Computed values

Q: What does PBEsol give for the band of the Si-N stretch of NH2 bonded to Si (the higher in wavenumber of 2 such; 2 modes per cell) at the reacting site after the step N-H* + Hf(NMe2)4 → N-Hf(NMe2)3* + HNMe2 on (0001)-oriented β-Si3N4 with 6.0 NH2 and 6.0 NH surface species per nm² (1.5 nm² cell) (remark: not checked against measurements; the product may have lower forms)?
A: The IR intensity per cell with the field normal to the surface is 12 km/mol.

Task: estimate the r2SCAN on r2SCAN+rVV10 geometries result for a C atom (in a molecule with no bond to the surface; bonded to 2 H, N and C; one of 2 alike) of intact adsorbed SiH3(NEt2) on α-cristobalite SiO2(101) with 4.9 Q³ silanols/nm² (coverage 0.61 per nm²).
Answer: net Bader charge of the carbon atom in the ground state 0.37 e, net Bader charge of the core-ionized carbon atom, core-hole charge included -0.73 e, extra electrons in the adsorbate's Bader volumes with the core hole relative to the ground state (overestimate of charge transfer) 0.07 and spread of the C 1s initial-state shifts across like atoms (highest minus lowest) 0.28 eV

Q: What does DD-PBE0 on HSE06 geometries give for the magnesium–copper complex (Mg_Zn–Cu_Zn) in wurtzite zinc oxide (charge +1, spin 1, about C1 symmetry, nucleus: O with 1 Cu at 1.89 Å, 1 Mg at 1.97 Å and 2 Zn at 2.03 to 2.04 Å, 1.89 Å from the atom with the most spin)?
A: The ¹⁷O isotropic hyperfine coupling constant is -11.1 MHz, the axial component of the ¹⁷O hyperfine tensor, (A∥ − A_iso)/2 is -9.84 MHz and the spin-up minus spin-down electron count in the atom's Voronoi cell is 0.160 electrons.

Task: estimate the r2SCAN+rVV10 result for monoclinic (P21/c) ZrO2 with Nd on 6.25% of the cation sites and compensating vacancies on 1.56% of the O sites (clamped to the polar phase's (001) plane at 0% biaxial strain, in its own lowest orientation, one quasi-random Zr30Nd2O63 cell) (remark: not checked against measurements).
Answer: shortest pseudocubic lattice parameter 5.083 angstrom, intermediate pseudocubic lattice parameter 5.293 angstrom and maximum pseudocubic lattice parameter 5.295 angstrom

Task: estimate the ωB97M-V//r2SCAN+rVV10 result for SiMe3Cl adsorbed on bare 4H-SiC(11-20) (coverage 0.93 per nm², reacted: split into SiC2H6Cl (on C and Si) and CH3 (on Si), 1 Si-C bond opened) (remark: the same calculation in r2SCAN+rVV10 missed its lab check; other products may be lower).
Answer: reactive adsorption energy relative to the gas-phase molecule (negative = exothermic) -3.37 eV

Task: estimate the PBEsol on rescaled r2SCAN geometries result for a free-standing (0001) slab, 2.4 nm thick, of TaSi2 (tantalum disilicide) (P6222) (11 atomic layers) (remark: not checked against measurements).
Answer: E − E_bulk per atom at 0 K 0.194 eV atom⁻¹ and (E − E_bulk)/A at 0 K (A the nominal surface area) 2.61 J/m2

Q: What does LAK give for Cl interstitial defect in a-HfO2/a-SiO2 sandwiched by two TiN(001) electrodes with 1.7 excess O/nm² (2.3 Å from the electrode's outer plane at interface 1 (with the amorphous HfO2), 8.6×10¹³ per cm²) (remark: one site in one model; the defect moves or rebonds away from this site; includes a wider rearrangement of the stack; not checked against measurements)?
A: The E_f(EF,electrode) relative to molecular Cl2 is -2.29 eV.

Task: estimate the PBEsol result for the band of the bend of OH bonded to Ga and In (mixed with the bend of OH bonded to Ga; the lower in wavenumber of 2 such; one mode per cell) at the reacting site after the step O-AlCl2* + H2O → O-AlCl(OH)* + HCl (earlier: AlCl3 monomer binds at O-H and loses Cl as HCl) on a-InGaZnO4 terminated by OH at an areal density of 6.9 nm⁻² (1.2 nm² cell) (remark: not checked against measurements; one small patch, and a learned potential made the glass; the product may have lower forms; rough, from few k-points).
Answer: absolute IR intensity A per cell (E ∥ surface, both directions summed) 65 km/mol

Q: What does r2SCAN give for a Ga atom (bonded to 4 O; 2.71 Å from the defect) at an O vacancy holding one H (charge +1; as H on metal; the missing O was bonded to 3 In and 1 Ga; nearest metals In at 2.5 Å, In at 2.5 Å, In at 2.7 Å, Ga at 2.7 Å and In at 3.0 Å) in amorphous In-Ga oxide (In:Ga = 1:1) (remark: not checked against measurements; a learned potential made the glass; includes a lasting rearrangement of the glass; without the cell's charged background, about 0.2 eV higher per unit of positive charge; with the core hole its sign may differ)?
A: The initial-state Ga 1s core-level binding energy shift relative to the Ga average in the defect-free film is -0.42 eV and the initial-state Ga 1s core-level binding energy shift relative to the same atom in the defect-free structure is -0.29 eV.

Q: What does r2SCAN give for a zinc-on-titanium substitution (Zn_Ti) in TiB2 (titanium diboride) (P6/mmm) (rich limits set by the pure elements or spontaneous vacancies, ignoring other compounds) (remark: not checked against measurements; may not be converged with the cell's size)?
A: The Zn impurity formation energy in the Ti-rich limit, referenced to bulk Zn is 5.01 eV and the Zn impurity formation energy in the B-rich limit, referenced to bulk Zn is 1.65 eV.

Q: What does HSE06 give for the vacancy–nitrogen complex (V_Al–N_O) in θ-alumina (C2/m) (charge +1, spin 1/2, on the Al site with 4 O at a mean 1.77 Å and the O site with 3 Al at a mean 1.83 Å, about C1 symmetry, nucleus: O with 3 Al at 1.76 to 1.89 Å, 2.48 Å from the atom with the most spin)?
A: The ¹⁷O principal hyperfine coupling constant (smallest in magnitude) is -2.91 MHz, the intermediate-magnitude principal value of the ¹⁷O hyperfine tensor is -3.02 MHz, the ¹⁷O A-tensor eigenvalue of largest magnitude is -8.95 MHz and the A_iso^core(¹⁷O) is 1.22 MHz.

Q: What does r2SCAN give for a recoiling S atom in WS2 (2H polytype, bonded to 3 W, 150-atom cell at 0 K, at r2SCAN+rVV10's lattice, kicked about 3° off [000-1], 128° from pointing at a bonded neighbour, on a line that passes 0.2 Å from the W atom 4.7 Å ahead, one trajectory after a recoil of 9.09 eV) (remark: not checked against measurements)?
A: The maximum potential energy along the trajectory relative to the perfect crystal is 8.58 eV.

Q: What does r2SCAN+rVV10 give for Rh/Au(111) (single adatom) (remark: this method missed its lab check on metal adatoms; functionals disagree on its spin)?
A: The adsorption energy relative to the free atom (negative = bound) is -3.207 eV.

Q: What does ωB97X-D3(BJ) give for the gas-phase protolysis Sc(MeCp)3 + HI → Sc(MeCp)2I + MeCpH (MeCpH: 1-methylcyclopentadiene)?
A: The activation entropy ΔS‡ at 298 K and 1 bar for the singlet pathway from isolated reactants is -155.6 J/(mol K) and the ZPE contribution to ΔH‡ relative to the separated reactants on the singlet surface is 2.4 kJ mol⁻¹.

Task: estimate the HSE06-D3(BJ) on r2SCAN+rVV10 geometries result for a parallel bilayer of WSi2N4 in AbBcBbA AbBcBbA stacking (under a vertical pressure of 4 GPa, sites lettered from the bottom, anions in capitals) (remark: not checked against measurements; sensitive to the layer spacing, which this method didn't relax).
Answer: energy (enthalpy) relative to AbBcBbA BcCaCcB stacking 171.55 meV per unit cell

Q: What does RPBE//rev-vdW-DF2 give for the reaction SiH2N(CH3)2* → SiHN(CH3)2* + H* on Si/Ti-terminated Ti5Si3(0001) (remark: not checked against measurements; the program warned about an electronic state)?
A: The surface reaction energy ΔE, each adsorbate in its own cell is -0.67 eV.

Task: estimate the HSE06 result for an As dangling bond (backed by two Ga and one In) with Se in place of the As near the interface of Al2O3 on In0.5Ga0.5As(110) (0.6 Å into the In0.5Ga0.5As from interface 1, the upper (110) face of In0.5Ga0.5As against Al2O3) (remark: one site in one model).
Answer: net spin moment, q = +1 1 μ_B, nearest-neighbour distance of the Se atom (Se–Ga), q = +1 2.463 angstrom, IAO-based partial atomic charge on Se at total charge +1 -0.22 e and largest atomic Hirshfeld spin population, on As, charge state +1 0.68 μ_B

Q: What does r2SCAN+rVV10 give for a gain peak (mostly the antisymmetric deformation of CH3 bonded to C; the lower in wavenumber of 2 such) in the infrared difference spectrum (after less before, reacting groups only, field normal to the surface, 20 cm-1 line width) of the step O-H* + AlEt3 → O-AlEt2* + C2H6 on hydroxylated monoclinic HfO2(-111), with 2.3 terminal OH and 2.3 bridging OH per nm² (1.3 nm² cell) (remark: not checked against measurements; the product may have lower forms)?
A: The IR band strength gained per cell, quoted for a single line with the same peak height is 2.2 km/mol.

Q: What does r2SCAN give for an interstitial Ir solute atom in hydrogenated amorphous silicon carbonitride SiCN:H (39% H) (charge +1, mean over cells) (remark: the glass is a bond-switching model)?
A: The Q_Bader(Ir) at the saddle point of the migration path is -0.39 e and the elastic strain energy of the glass network at the migration transition state is 5.71 eV.

Q: What does RPBE//r2SCAN+rVV10 give for the reaction Hf* + F* + HNMe2(g) → Hf(NMe2)* + HF(g) at the added Hf atom (originally bonded to 6 F) on HfF4(100) with one added HfF4 unit (1.52 nm² cell) (remark: not checked against measurements)?
A: The ΔE_uptake of the ligand is 1.11 eV.

Q: What does HSE06 give for Pt on Si's site next to interstitial Li in diamond cubic Si (Fd-3m) (charge 0, spin 1/2, about C1 symmetry, nucleus: Si with 4 Si at 2.35 to 2.36 Å, 3.86 Å from the atom with the most spin, mean of 2 alike) (remark: the ground state is unsure; the isotropic part lacks core polarization)?
A: The smallest-magnitude principal value of the ²⁹Si hyperfine tensor is -19.9 MHz, the ²⁹Si A-tensor principal component of second-largest magnitude is -20.9 MHz and the largest-magnitude principal value of the ²⁹Si hyperfine tensor is -31.4 MHz.

Task: estimate the TASK result for an O vacancy near the amorphous Al2O3/β-Ga2O3(-201) interface (3.1 Å into the amorphous Al2O3 from interface 1) (remark: one site in one model; a metastable level in HSE06; the same calculation in HSE06 missed its lab check).
Answer: (+1/0) CTL referenced to the VBM of β-Ga2O3 3.80 eV

Q: What does LAK on r2SCAN geometries give for a Ga atom (bonded to 4 O; 3.98 Å from the defect) at an O vacancy holding one H (charge +1; as H on metal; the missing O was bonded to 1 Ga and 3 Zn; nearest metals Zn at 1.6 Å, Ga at 2.3 Å, Zn at 2.5 Å, Ga at 3.0 Å and Zn at 3.2 Å) in a-InGaZnO (In:Ga:Zn = 1:3:6) (remark: such values missed their lab check; a learned potential made the glass)?
A: The ⁷¹Ga quadrupole coupling C_Q (eQV_zz/h) is -12.1 MHz.

Q: What does HSE06 at r2SCAN's lattice give for the oxygen–boron complex (O_i–B_Ge) in zincblende SiGe (an ordered alloy, charge -1, Cs symmetry, local vibrational mode: the 3rd highest of 11, an asymmetric Si-B-Si stretch)?
A: The harmonic wavenumber for a supercell of 64 lattice sites with single-k-point sampling is 618 cm^-1.